formula	symmetry	theory	result
NNi3O3Sc	#221	r²SCAN	rigidity modulus 104 GPa; Young's modulus (Y) 269 GPa
Ag3F13K3	#1	r2SCAN+rVV10	theoretical smallest valence-to-conduction band separation at the same k-point 1.02 eV